Computed values

[PBEsol] RbCdInI4Br2 (C2), +1.5% (001) biaxial strain, out-of-plane dimension fixed: strain energy per atom = 1.770 meV per atom, average in-plane normal stress (+ tensile, − compressive) = 0.514 GPa